Calculated properties

When the ionizing collision of an electron with a free CClBrI molecule producing CClBr + I⁺ + 2e is calculated with PBE0-D3(BJ)//ωB97X-D3(BJ) (remark: not checked against measurements), the Eth (thermochemical, 0 K) is 12.27 eV.
When the electron-impact fragmentation of IrOCl2 gas into the cation IrOCl⁺ and the atomic anion Cl⁻ is calculated with CCSD(T)//ωB97X-D3(BJ) (remark: not checked against measurements; some of this molecule's thresholds have a large triples correction), the Eth (thermochemical, 0 K) is 9.39 eV.
We ran CCSD(T)//ωB97X-D3(BJ) on the gas-phase ion-pair formation e⁻ + CuCl(CNMe) → CuCl⁻ + CNMe⁺ + e⁻ (CNMe: methyl isocyanide) (remark: not checked against measurements) and found that its Eth (thermochemical, 0 K) is 12.37 eV.
When the gas-phase ion-pair formation e⁻ + WOCl4(NCMe) → WCl4(NCMe)⁺ + O⁻ + e⁻ (NCMe: acetonitrile) is calculated with PBE0-D3(BJ)//ωB97X-D3(BJ) (remark: not checked against measurements), the Eth (thermochemical, 0 K) is 11.52 eV.
When GeFCl⁺ formation from gas-phase GeF2Cl (e⁻ + GeF2Cl → GeFCl⁺ + F + 2e⁻) is calculated with CCSD(T)//ωB97X-D3(BJ) (remark: not checked against measurements), the Eth (thermochemical, 0 K) is 13.81 eV.
When the electron-induced cleavage of a free Mo(CO)4(PH3) molecule into neutral Mo(CO)4, the PH3⁺ fragment ion and 2 outgoing electrons is calculated with PBE0-D3(BJ)//ωB97X-D3(BJ) (remark: not checked against measurements), the Eth (thermochemical, 0 K) is 11.12 eV.
When the gas-phase dissociative electron attachment e⁻ + SiMe2(NEtMe) → SiMe2⁻ + NEtMe is calculated with CCSD(T)//ωB97X-D3(BJ) (remark: not checked against measurements), the Eth (thermochemical, 0 K) is 2.45 eV.
We ran PBE0-D3(BJ)//ωB97X-D3(BJ) on the gas-phase dissociative electron attachment e⁻ + RhCp(CO)(PF3) → Rh(CO)(PF3)⁻ + Cp (remark: not checked against measurements) and found that its Eth (thermochemical, 0 K) is 1.53 eV.
When the gas-phase ion-pair formation e⁻ + BMeCl → BMe⁺ + Cl⁻ + e⁻ is calculated with CCSD(T)//ωB97X-D3(BJ) (remark: not checked against measurements), the Eth (thermochemical, 0 K) is 9.27 eV.
We ran ωB97M-V//ωB97X-D3(BJ) on the gas-phase ion-pair formation e⁻ + InH3(PMe3) → InH2(PMe3)⁺ + H⁻ + e⁻ (remark: not checked against measurements) and found that its Eth (thermochemical, 0 K) is 7.61 eV.
We ran r2SCAN-D4//ωB97X-D3(BJ) on the gas-phase dissociative ionization e⁻ + Se(SH) → Se + SH⁺ + 2 e⁻ (remark: not checked against measurements) and found that its Eth (thermochemical, 0 K) is 13.23 eV.
We ran PBE0-D3(BJ)//ωB97X-D3(BJ) on the gas-phase dissociative electron attachment e⁻ + Zr(NMe2)2(OH)2 → Zr(NMe2)2(OH)⁻ + OH (remark: not checked against measurements) and found that its Eth (thermochemical, 0 K) is 5.11 eV.
When dissociative attachment of an electron to an isolated Co(NO) molecule yielding NO⁻ and atomic Co is calculated with ωB97M-V//ωB97X-D3(BJ) (remark: not checked against measurements; the double hybrid and the other functionals disagree; a ground state's spin is unsure; spin-contaminated; lacks the spin-orbit correction), the Eth (thermochemical, 0 K) is 1.15 eV.
When the gas-phase dissociative ionization e⁻ + CHI3 → CI3 + H⁺ + 2 e⁻ is calculated with B2GP-PLYP-D3(BJ)//ωB97X-D3(BJ) (remark: this method's mean absolute error is over its lab check's limit), the Eth (thermochemical, 0 K) is 17.37 eV.
When the gas-phase dissociative ionization e⁻ + TiI → Ti⁺ + I + 2 e⁻ is calculated with PBE0-D3(BJ)//ωB97X-D3(BJ) (remark: not checked against measurements; includes a large, rough spin-orbit shift), the Eth (thermochemical, 0 K) is 9.76 eV.
We ran ωB97M-V//ωB97X-D3(BJ) on the gas-phase dissociative ionization e⁻ + SiMe2(tBu) → SiMe(tBu) + CH3⁺ + 2 e⁻ (remark: not checked against measurements) and found that its Eth (thermochemical, 0 K) is 12.37 eV.
When the gas-phase dissociative electron attachment e⁻ + SiMe2F2 → SiMe2F + F⁻ is calculated with PBE0-D3(BJ)//ωB97X-D3(BJ) (remark: not checked against measurements), the Eth (thermochemical, 0 K) is 3.53 eV.
We ran B2GP-PLYP-D3(BJ)//ωB97X-D3(BJ) on the gas-phase ion-pair formation e⁻ + Ga(allyl)3 → Ga(allyl)2⁺ + allyl⁻ + e⁻ (remark: not checked against measurements) and found that its Eth (thermochemical, 0 K) is 7.93 eV.
When the gas-phase dissociative electron attachment e⁻ + nPrSH → CH3CH2CH2S + H⁻ (parent molecule: 1-propanethiol) is calculated with B2GP-PLYP-D3(BJ)//ωB97X-D3(BJ) (remark: not checked against measurements), the Eth (thermochemical, 0 K) is 3.05 eV.
When the gas-phase dissociative ionization e⁻ + Ni(EtCp)2 → Ni(EtCp) + EtCp⁺ + 2 e⁻ is calculated with ωB97M-V//ωB97X-D3(BJ) (remark: not checked against measurements; a ground state's spin is unsure), the Eth (thermochemical, 0 K) is 11.38 eV.
We ran PBE0-D3(BJ)//ωB97X-D3(BJ) on the gas-phase dissociative ionization e⁻ + GeCl2(thf) → GeCl(thf)⁺ + Cl + 2 e⁻ (thf: tetrahydrofuran) (remark: not checked against measurements) and found that its Eth (thermochemical, 0 K) is 10.06 eV.
When the ionizing collision of an electron with a free PdO(OH) molecule producing Pd(OH) + O⁺ + 2e is calculated with r2SCAN-D4//ωB97X-D3(BJ) (remark: not checked against measurements), the Eth (thermochemical, 0 K) is 17.18 eV.
When the gas-phase dissociative ionization e⁻ + SiH(OMe)3 → Si(OMe)3⁺ + H + 2 e⁻ is calculated with PBE0-D3(BJ)//ωB97X-D3(BJ) (remark: not checked against measurements), the Eth (thermochemical, 0 K) is 10.08 eV.
We ran PBE0-D3(BJ)//ωB97X-D3(BJ) on electron-impact ion-pair formation from gas-phase Sn(SiH3)3 yielding rearranged Sn(SiH3)2⁺ and the SiH3⁻ anion (remark: not checked against measurements) and found that its Eth (thermochemical, 0 K) is 8.00 eV.
When the gas-phase dissociative ionization e⁻ + AsEt3 → AsEt2 + C2H5⁺ + 2 e⁻ is calculated with PBE0-D3(BJ)//ωB97X-D3(BJ) (remark: not checked against measurements), the Eth (thermochemical, 0 K) is 10.72 eV.
We ran ωB97M-V//ωB97X-D3(BJ) on the gas-phase EI fragmentation Al(SH) + e⁻ → [SH]⁺ + Al + 2e⁻ (remark: not checked against measurements) and found that its Eth (thermochemical, 0 K) is 14.36 eV.
We ran r2SCAN-D4//ωB97X-D3(BJ) on the electron-induced cleavage of a free MoCl5(AsH3) molecule into neutral MoCl5, the AsH3⁺ fragment ion and 2 outgoing electrons (remark: not checked against measurements) and found that its Eth (thermochemical, 0 K) is 10.06 eV.
When ion-pair production in the gas phase (e + YCl3(NH3) → NH3⁺ + YCl3⁻ + e) is calculated with CCSD(T)//ωB97X-D3(BJ) (remark: not checked against measurements), the Eth (thermochemical, 0 K) is 10.08 eV.
We ran r2SCAN-D4//ωB97X-D3(BJ) on the gas-phase dissociative ionization e⁻ + Mg(NH2)(NEt2) → Mg(NEt2)⁺ (rearranged) + NH2 + 2 e⁻ (remark: not checked against measurements) and found that its Eth (thermochemical, 0 K) is 10.00 eV.
We ran PBE0-D3(BJ)//ωB97X-D3(BJ) on the gas-phase dissociative electron attachment e⁻ + AlMe2(Me-amd) → AlMe(Me-amd)⁻ + CH3 (Me-amd: N,N'-dimethylacetamidinato) (remark: not checked against measurements) and found that its Eth (thermochemical, 0 K) is 3.22 eV.
We ran B2GP-PLYP-D3(BJ)//ωB97X-D3(BJ) on the gas-phase dissociative electron attachment e⁻ + SiF2(OiPr) → SiF(OiPr) + F⁻ (remark: not checked against measurements) and found that its Eth (thermochemical, 0 K) is 1.15 eV.
We ran PBE0-D3(BJ)//ωB97X-D3(BJ) on the fragmentation of gaseous La(NH2)3 into La(NH2)2 and NH2⁻ upon electron capture (remark: not checked against measurements) and found that its Eth (thermochemical, 0 K) is 3.35 eV.